Simulation summary

Compound; Symmetry; System; Method; Result
Hf2SnGeO8; Cmm2; N substituting for O (site 4 of 4), 1 in 32; r²SCAN; "a 6.668 Å; unit cell dimension b 6.663 Å; c-axis lattice parameter 6.296 Å; mean dopant-site bond length (CN = 3) 2.091 Å; ΔV/V (per-atom volumes) 0.386 %"
monoclinic NbWO₅; #15; -; r²SCAN; "a 8.464 Å; unit cell dimension b 6.086 Å; c-axis lattice parameter 7.309 Å; mass density 6.982 g/cm^3; nearest-neighbor distance averaged over all atoms 1.917 Å; interaxial angle β in the conventional cell 115.7 °"
tetragonal InGa₄P₃As₂; #119; germanium on the arsenic site, 1 in 6; r²SCAN; "a 3.949 Å; c-axis lattice parameter 28.54 Å; mean dopant-site bond length (CN = 4) 2.501 Å; ΔV/V (per-atom volumes) 0.036 %"
tetragonal MgCu₂SnTe₄; #121; lead on the tin site, 1 in 4; r²SCAN; "a 6.247 Å; c-axis lattice parameter 12.39 Å; mean dopant-site bond length (CN = 4) 2.909 Å; ΔV/V (per-atom volumes) 0.739 %"
Ti2ZnGa; P4/mmm; -; r²SCAN; "a 4.002 Å; c-axis lattice parameter 3.823 Å"
Cu2ZnSiSe4; Pmn21; Nb substituting for Si, 1 in 4; r²SCAN; "a 7.820 Å; unit cell dimension b 6.783 Å; c-axis lattice parameter 6.481 Å; mean dopant-site bond length (CN = 4) 2.475 Å; ΔV/V (per-atom volumes) 1.692 %"
tetragonal yttrium disilicide; -; platinum on the silicon site, 1 in 20; r²SCAN; "a 4.078 Å; c-axis lattice parameter 13.86 Å; mean dopant-site bond length (CN = 3) 2.306 Å; ΔV/V (per-atom volumes) 0.232 %"
trigonal ZrSiC₂; #156; nitrogen on the carbon site (site 4 of 8), 12.5% N; GGA-PBEsol; "a 3.289 Å; c-axis lattice parameter 22.17 Å; mean dopant-site bond length (CN = 4) 2.041 Å; ΔV/V (per-atom volumes) -1.117 %"
tetragonal CZTS; #82; boron on the tin site, 1 in 4; r²SCAN; "a 5.325 Å; c-axis lattice parameter 10.64 Å; mean dopant-site bond length (CN = 4) 1.984 Å; ΔV/V (per-atom volumes) -4.853 %"
hexagonal SnGe; #194; -; r²SCAN; "a 4.328 Å; c-axis lattice parameter 14.20 Å; mass density 5.518 g/cm^3; nearest-neighbor distance averaged over all atoms 2.555 Å; smallest separation between two non-hydrogen atoms 2.457 Å"
trigonal Y₃NiCu₂Al₃; #157; -; r²SCAN; "a 6.973 Å; c-axis lattice parameter 4.011 Å"
trigonal Ca₂Cu₃; #164; -; r²SCAN; "a 4.112 Å; c-axis lattice parameter 8.086 Å; mass density 3.797 g/cm^3; nearest-neighbor distance averaged over all atoms 2.578 Å; shortest interatomic distance 2.419 Å"